compound  system  method  remark  result
amorphous indium zinc oxide with an atomic In:Zn ratio of 1:3  Zn atom (bonded to 4 O at 1.97 to 2.10 Å), pristine, quenched model 3  r2SCAN  such values missed their lab check; a learned potential made the glass  QCC C_Q for Zn-67 16.3 MHz; quadrupole asymmetry parameter η 0.17
a-In–Ga–Zn–O with cation ratio In:Ga:Zn = 1:1:2  Zn atom (bonded to 4 O; 2.53 Å from the defect) at interstitial H (charge -1; as a hydroxyl; nearest metals Ga at 2.3 Å, Zn at 2.4 Å, Zn at 2.5 Å, Zn at 2.5 Å and In at 3.1 Å)  r2SCAN  such values missed their lab check; a learned potential made the glass; it may ionize in a larger cell; metals trap two of the electrons, and in HSE06 such forms are almost never as stable as charge +1; the sign means little, as η is near 1  QCC C_Q for Zn-67 35.2 MHz; quadrupole asymmetry parameter η 0.95
InGaZnO4 with an amorphous structure  Zn atom (bonded to 4 O; 3.38 Å from the defect) at an O vacancy holding two H (charge 0; as two H on metals; the missing O was bonded to 3 In and 1 Zn; nearest metals In at 2.1 Å, In at 2.3 Å, Zn at 2.3 Å, In at 2.4 Å and Zn at 2.9 Å)  LAK on r2SCAN geometries  such values missed their lab check; a learned potential made the glass; includes a lasting rearrangement of the glass  QCC C_Q for Zn-67 22.1 MHz
amorphous Ga-Zn oxide (Ga:Zn = 1:5)  Zn atom (bonded to 4 O; 2.22 Å from the defect) at an O vacancy (charge +2; the missing O was bonded to 1 Ga and 3 Zn; nearest metals Zn at 2.1 Å, Zn at 2.2 Å, Zn at 2.3 Å, Ga at 2.4 Å and Zn at 3.5 Å)  LAK on r2SCAN geometries  such values missed their lab check; a learned potential made the glass; includes a lasting rearrangement of the glass  QCC C_Q for Zn-67 34.6 MHz
a-In–Ga–Zn–O with cation ratio In:Ga:Zn = 1:1:4  Zn atom (neighbours O at 1.93, 1.93 and 2.03 Å; H at 1.66 Å; nearest metal Zn at 2.92 Å; 1.66 Å from the defect) at an O vacancy holding two H (charge 0; as two H on metals; the missing O was bonded to 4 Zn; nearest metals Zn at 1.9 Å, Zn at 2.0 Å, Zn at 2.1 Å, Zn at 2.1 Å and Zn at 3.7 Å)  LAK on r2SCAN geometries  such values missed their lab check; a learned potential made the glass; includes a lasting rearrangement of the glass; the sign means little, as η is near 1  QCC C_Q for Zn-67 9.6 MHz; quadrupole asymmetry parameter η 0.99
amorphous In-Ga-Zn oxide (In:Ga:Zn = 3:1:2)  Zn atom (bonded to 4 O; 2.88 Å from the defect) at an O vacancy holding two H (charge +2; as one H on metal and a hydroxyl; the missing O was bonded to 4 In; nearest metals In at 2.0 Å, In at 2.2 Å, In at 2.3 Å, In at 2.5 Å and Ga at 3.5 Å)  HSE06 on r2SCAN geometries  such values missed their lab check; a learned potential made the glass; includes a lasting rearrangement of the glass  QCC C_Q for Zn-67 36.2 MHz
amorphous In-Ga-Zn oxide (In:Ga:Zn = 5:1:6)  Zn atom (bonded to 4 O; to 5 O without the defect; 3.45 Å from the defect) at an O vacancy holding one H (charge -1; as H on metal; the missing O was bonded to 2 In and 2 Zn; nearest metals In at 1.6 Å, In at 1.9 Å, In at 2.5 Å, Zn at 2.5 Å and Zn at 2.8 Å)  HSE06 on r2SCAN geometries  such values missed their lab check; a learned potential made the glass; it may ionize in a larger cell; metals trap two of the electrons, and in HSE06 such forms are almost never as stable as charge +1; includes a lasting rearrangement of the glass  QCC C_Q for Zn-67 17.4 MHz
a-In–Ga–Zn–O with cation ratio In:Ga:Zn = 2:1:2  Zn atom (bonded to 4 O at 1.92 to 1.99 Å), pristine, quenched model 1  HSE06 on r2SCAN geometries  such values missed their lab check; a learned potential made the glass  QCC C_Q for Zn-67 16.2 MHz
a-In–Ga–Zn–O with cation ratio In:Ga:Zn = 4:2:3  Zn atom (bonded to 5 O; 2.26 Å from the defect) at interstitial H (charge +1; as a hydroxyl; nearest metals Zn at 2.3 Å, Zn at 2.4 Å, Zn at 2.4 Å, In at 2.5 Å and Ga at 3.0 Å)  HSE06 on r2SCAN geometries  such values missed their lab check; a learned potential made the glass  QCC C_Q for Zn-67 9.9 MHz
a-In–Ga–Zn–O with cation ratio In:Ga:Zn = 1:2:1  Zn atom (bonded to 4 O at 1.93 to 2.03 Å), pristine, quenched model 3  HSE06 on r2SCAN geometries  such values missed their lab check; a learned potential made the glass  QCC C_Q for Zn-67 18.7 MHz
a-In–Ga–Zn–O with cation ratio In:Ga:Zn = 1:3:6  Zn atom (bonded to 4 O; to 5 O without the defect; 2.01 Å from the defect) at an O vacancy (charge 0; the missing O was bonded to 1 Ga and 3 Zn; nearest metals Zn at 1.5 Å, Ga at 1.5 Å, Zn at 2.0 Å, Zn at 2.3 Å and Zn at 3.4 Å)  LAK on r2SCAN geometries  such values missed their lab check; a learned potential made the glass  QCC C_Q for Zn-67 31.9 MHz
amorphous indium zinc oxide with an atomic In:Zn ratio of 1:1  Zn atom (bonded to 3 O; to 4 O without the defect; 2.11 Å from the defect) at an O vacancy (charge 0; the missing O was bonded to 2 In and 2 Zn; nearest metals Zn at 1.6 Å, In at 2.0 Å, Zn at 2.1 Å, In at 2.3 Å and Zn at 3.4 Å)  HSE06 on r2SCAN geometries  such values missed their lab check; a learned potential made the glass; it may ionize in a larger cell; the sign means little, as η is near 1  QCC C_Q for Zn-67 -40.4 MHz
amorphous gallium zinc oxide with an atomic Ga:Zn ratio of 2:1  Zn atom (bonded to 4 O; 2.54 Å from the defect) at interstitial H (charge +1; as a hydroxyl; nearest metals Zn at 2.2 Å, Zn at 2.4 Å, Zn at 2.5 Å, Ga at 2.7 Å and Zn at 2.9 Å)  r2SCAN  such values missed their lab check; a learned potential made the glass  QCC C_Q for Zn-67 23.1 MHz; quadrupole asymmetry parameter η 0.87
amorphous Ga-Zn oxide (Ga:Zn = 1:2)  Zn atom (bonded to 4 O; 3.58 Å from the defect) at an O vacancy holding one H (charge -1; as H on metal; the missing O was bonded to 2 Ga and 1 Zn; nearest metals Zn at 1.6 Å, Ga at 1.8 Å, Zn at 3.0 Å, Ga at 3.2 Å and Zn at 3.3 Å)  r2SCAN  such values missed their lab check; a learned potential made the glass; metals trap two of the electrons, and in HSE06 such forms are almost never as stable as charge +1  QCC C_Q for Zn-67 18.8 MHz; quadrupole asymmetry parameter η 0.56